Computed values

formula & symmetry & method & remark & Pb4CdTe5–Pb4CdSe5 mixing energy (I4/m endmembers as reference) [meV per atom] \\
\hline
CdPb4Te2Se3 & #8 & GFN1-xTB (tight binding) & doubtful: the cell and its end members may not have kept one structure & 12.91 \\